Calculated properties

| crystal | symmetry | case | theory | result |
|---|---|---|---|---|
| CaAu₂Al | R3̄m | gold-197 Mössbauer spectra | r²SCAN | Au quadrupole splitting 2.41 mm/s; EFG tensor eigenvalue Vzz for Au 22.7 ×10²¹ V/m²; quadrupole asymmetry parameter for gold 0.00 |
| Ce₂Ir₃Cu | R3̄m | iridium-193 Mössbauer spectra | r²SCAN | Ir quadrupole splitting 4.78 mm/s; EFG tensor eigenvalue Vzz for Ir 28.4 ×10²¹ V/m²; quadrupole asymmetry parameter for iridium 0.75 |
| C15H12AuNO2 | P-1 | 197Au Mössbauer spectrum | r2SCAN+rVV10 | Au quadrupole splitting -9.86 mm/s; EFG tensor eigenvalue Vzz for Au -92.7 ×10²¹ V/m²; quadrupole asymmetry parameter for gold 0.11 |
| ZrIrAl | Pnma | iridium-193 Mössbauer spectra | r²SCAN | Ir quadrupole splitting 4.72 mm/s; EFG tensor eigenvalue Vzz for Ir 27.9 ×10²¹ V/m²; quadrupole asymmetry parameter for iridium 0.78 |
| Y₃AuO | Cmcm | gold-197 Mössbauer spectra | r²SCAN | Au quadrupole splitting 3.53 mm/s; EFG tensor eigenvalue Vzz for Au 32.5 ×10²¹ V/m²; quadrupole asymmetry parameter for gold 0.39 |
| Hf₂Ir₃Si | R3̄m | iridium-193 Mössbauer spectra | r²SCAN | Ir quadrupole splitting -2.43 mm/s; EFG tensor eigenvalue Vzz for Ir -15.1 ×10²¹ V/m²; quadrupole asymmetry parameter for iridium 0.52 |
| Ni₃Rh₃Ir₂ | C2/m | iridium-193 Mössbauer spectra | r²SCAN | Ir quadrupole splitting 0.94 mm/s; EFG tensor eigenvalue Vzz for Ir 5.32 ×10²¹ V/m²; quadrupole asymmetry parameter for iridium 0.99 |
| SrAg₂Au | R3m | gold-197 Mössbauer spectra | r²SCAN | Au quadrupole splitting 2.30 mm/s; EFG tensor eigenvalue Vzz for Au 21.7 ×10²¹ V/m²; quadrupole asymmetry parameter for gold 0.00 |
| Sr4Ir2Zn3 | C2/m | 193Ir Mössbauer spectrum | r²SCAN | Ir quadrupole splitting 3.41 mm/s; EFG tensor eigenvalue Vzz for Ir 21.1 ×10²¹ V/m²; quadrupole asymmetry parameter for iridium 0.54 |
| Sr₃Ir₂C | C2/c | iridium-193 Mössbauer spectra | r²SCAN | Ir quadrupole splitting -6.09 mm/s; EFG tensor eigenvalue Vzz for Ir -38.7 ×10²¹ V/m²; quadrupole asymmetry parameter for iridium 0.36 |
| Y₅Cu₄Au | P4/mmm | gold-197 Mössbauer spectra | r²SCAN | Au quadrupole splitting -0.82 mm/s; EFG tensor eigenvalue Vzz for Au -7.76 ×10²¹ V/m²; quadrupole asymmetry parameter for gold 0.00 |
| RhIr₂Cu | C2/m | iridium-193 Mössbauer spectra | r²SCAN | Ir quadrupole splitting 0.95 mm/s; EFG tensor eigenvalue Vzz for Ir 6.14 ×10²¹ V/m²; quadrupole asymmetry parameter for iridium 0.14 |
| IrPt₂Au | R3̄m | gold-197 Mössbauer spectra | r²SCAN | Au quadrupole splitting 0.04 mm/s; EFG tensor eigenvalue Vzz for Au 0.42 ×10²¹ V/m²; quadrupole asymmetry parameter for gold 0.00 |
| Ca₂Ir₃Sn | R3̄m | iridium-193 Mössbauer spectra | r²SCAN | Ir quadrupole splitting -3.47 mm/s; EFG tensor eigenvalue Vzz for Ir -22.4 ×10²¹ V/m²; quadrupole asymmetry parameter for iridium 0.18 |
| K₃AuTe | Cmcm | gold-197 Mössbauer spectra | r2SCAN+rVV10 | Au quadrupole splitting 0.18 mm/s; EFG tensor eigenvalue Vzz for Au 1.73 ×10²¹ V/m²; quadrupole asymmetry parameter for gold 0.12 |
| Ca₂Ni₂Au | Immm | gold-197 Mössbauer spectra | r²SCAN | Au quadrupole splitting 2.82 mm/s; EFG tensor eigenvalue Vzz for Au 24.2 ×10²¹ V/m²; quadrupole asymmetry parameter for gold 0.80 |
| Cm₂AuP₂O | C2/m | gold-197 Mössbauer spectra | r²SCAN | Au quadrupole splitting 6.05 mm/s; EFG tensor eigenvalue Vzz for Au 56.3 ×10²¹ V/m²; quadrupole asymmetry parameter for gold 0.29 |
| AgAuO₂ | P2₁/c | gold-197 Mössbauer spectra | r²SCAN | Au quadrupole splitting 1.54 mm/s; EFG tensor eigenvalue Vzz for Au 14.4 ×10²¹ V/m²; quadrupole asymmetry parameter for gold 0.20 |
| SrLaAuSe₃ | P2₁/m | gold-197 Mössbauer spectra | r2SCAN+rVV10 | Au quadrupole splitting 2.18 mm/s; EFG tensor eigenvalue Vzz for Au 20.2 ×10²¹ V/m²; quadrupole asymmetry parameter for gold 0.32 |
| AgAuSb₄ | P2/m | gold-197 Mössbauer spectra | r2SCAN+rVV10 | Au quadrupole splitting -0.38 mm/s; EFG tensor eigenvalue Vzz for Au -3.60 ×10²¹ V/m²; quadrupole asymmetry parameter for gold 0.11 |
| Ba₆Au₂N | P2₁/c | gold-197 Mössbauer spectra | r²SCAN | Au quadrupole splitting 1.67 mm/s; EFG tensor eigenvalue Vzz for Au 14.8 ×10²¹ V/m²; quadrupole asymmetry parameter for gold 0.62 |
| Sr₂AuSn | P4/mmm | gold-197 Mössbauer spectra | r²SCAN | Au quadrupole splitting 0.74 mm/s; EFG tensor eigenvalue Vzz for Au 7.01 ×10²¹ V/m²; quadrupole asymmetry parameter for gold 0.00 |
| Yb₂IrIn₈ | P4/mmm | iridium-193 Mössbauer spectra | r²SCAN | Ir quadrupole splitting 0.08 mm/s; EFG tensor eigenvalue Vzz for Ir 0.50 ×10²¹ V/m²; quadrupole asymmetry parameter for iridium 0.00 |
| Cu₂AuSi | Pmmm | gold-197 Mössbauer spectra | r²SCAN | Au quadrupole splitting 0.33 mm/s; EFG tensor eigenvalue Vzz for Au 2.79 ×10²¹ V/m²; quadrupole asymmetry parameter for gold 0.82 |
| Ca₃Ir₂B | C2/c | iridium-193 Mössbauer spectra | r²SCAN | Ir quadrupole splitting -5.04 mm/s; EFG tensor eigenvalue Vzz for Ir -32.1 ×10²¹ V/m²; quadrupole asymmetry parameter for iridium 0.34 |
| CoAu₂Zn₅ | I4/mmm | gold-197 Mössbauer spectra | r²SCAN | Au quadrupole splitting -0.50 mm/s; EFG tensor eigenvalue Vzz for Au -4.72 ×10²¹ V/m²; quadrupole asymmetry parameter for gold 0.02 |
| Sr2Ir2In3 | C2/m | 193Ir Mössbauer spectrum | r²SCAN | Ir quadrupole splitting -3.63 mm/s; EFG tensor eigenvalue Vzz for Ir -21.0 ×10²¹ V/m²; quadrupole asymmetry parameter for iridium 0.88 |
| SrLaAu₂Ge₂ | Imm2 | gold-197 Mössbauer spectra | r²SCAN | Au quadrupole splitting 4.44 mm/s; EFG tensor eigenvalue Vzz for Au 41.9 ×10²¹ V/m²; quadrupole asymmetry parameter for gold 0.02 |
| Sc₃IrZn₃Ge₂ | P6̄2m | iridium-193 Mössbauer spectra | r²SCAN | Ir quadrupole splitting 0.58 mm/s; EFG tensor eigenvalue Vzz for Ir 3.76 ×10²¹ V/m²; quadrupole asymmetry parameter for iridium 0.00 |
| Y₂Au₂Al | P4/mbm | gold-197 Mössbauer spectra | r²SCAN | Au quadrupole splitting 2.06 mm/s; EFG tensor eigenvalue Vzz for Au 19.4 ×10²¹ V/m²; quadrupole asymmetry parameter for gold 0.09 |
| Pd₅Pt₄Au | P4/mmm | gold-197 Mössbauer spectra | r²SCAN | Au quadrupole splitting 0.19 mm/s; EFG tensor eigenvalue Vzz for Au 1.78 ×10²¹ V/m²; quadrupole asymmetry parameter for gold 0.00 |
| BaLaIr | P3̄m1 | iridium-193 Mössbauer spectra | r2SCAN+rVV10 | Ir quadrupole splitting -2.50 mm/s; EFG tensor eigenvalue Vzz for Ir -16.2 ×10²¹ V/m²; quadrupole asymmetry parameter for iridium 0.00 |